Calculated properties

According to r²SCAN, the barium manganese phosphide BaMn2P2 (I4/mmm, #139) has a mass density of 4.82 g/cm3, an energy relative to competing phases of -225 meV/atom and an E_coh per atom of 4.10 eV per atom.
At the r²SCAN level, intermetallic Mg2RhIn5 (Cmcm, #63) shows a mass density of 6.84 g/cm3, an energy relative to competing phases of 47 meV/atom, an E_coh per atom of 2.83 eV per atom and an electronic DOS g(EF) of 0.35 per eV per atom.
At the r²SCAN level, the zirconium iron silicide Zr3Fe4Si4 (Immm, #71) (without spin polarization) shows a mass density of 6.54 g/cm3, an E_coh per atom of 5.46 eV per atom and an electronic DOS g(EF) of 0.838 per eV per atom.
According to r²SCAN, the calcium cadmium arsenide Ca2CdAs2 (Cm, #8) has a mass density of 4.54 g/cm3, an energy relative to competing phases of 5 meV/atom and an E_coh per atom of 3.31 eV per atom.
At the r²SCAN level, Ti47In16Sn (Cm) shows a mass density of 5.94 g/cm3, an energy relative to competing phases of 20 meV/atom, an E_coh per atom of 4.28 eV per atom and an electronic DOS g(EF) of 0.56 per eV per atom.
According to r²SCAN, Ca6SiO8 (Fm-3m, #225) has a mass density of 3.25 g/cm3, an energy relative to competing phases of 158 meV/atom and an E_coh per atom of 5.77 eV per atom.
According to r²SCAN, Na2Ti4O9 (C2/m) has a mass density of 3.43 g/cm3, an energy relative to competing phases of 28 meV/atom and an E_coh per atom of 6.16 eV per atom.
At the r²SCAN level, the zirconium iridium arsenide ZrIrAs (Pnma, #62) shows a mass density of 11.93 g/cm3, an energy relative to competing phases of 77 meV/atom, an E_coh per atom of 6.21 eV per atom and an electronic DOS g(EF) of 0.13 per eV per atom.